First-principles data

Formula	Symmetry	Case	Theory	Remark	Result
GeSn6C	Amm2	-	MS0	-	D(E) averaged from about 0.2 eV below to about 0.2 eV above EF 0.282 states/eV per atom
BaLi2HfSe4	I-42m	-	DFT-HSE06	-	cell volume per atom 27 Å^3/atom
ordered Cd0.25Zn0.75O	R-3m	biaxial ε∥ = -1%, (0001) plane	DFT-PBEsol	doubtful: the gap is so narrow that the bands may be inverted	directionally averaged hole effective mass (harmonic mean) 0.799 m0
PbH3BrClF	Pnma	under an applied pressure of 2 GPa	r2SCAN+D3(BJ)	-	directionally averaged hole effective mass (harmonic mean) 1.699 m0
Ta2Cr3Cu	R-3m	-	PET-OMat-S (machine-learned potential)	-	cell volume per atom 14 Å^3/atom
MoMnFeZn	F-43m	-4.5% biaxial strain in the (001) plane	DFT (LDA)	doubtful	MAE per atom (> 0 for easy axis) 0.008 meV atom⁻¹; magnetocrystalline anisotropy constant K (K > 0 for an easy axis) 0.115 MJ/m³; element-resolved orbital moment for the most magnetic element 0.020 μ_B; strain energy Es 34.51 meV atom⁻¹; mean in-plane stress (negative in compression) -8.085 GPa
Ru2PtGa3	P4/mmm	-	DFT-r2SCAN	-	cell volume per atom 14 Å^3/atom
Al2BNP2	Cm	-	DFT-r2SCAN	-	cell volume per atom 14 Å^3/atom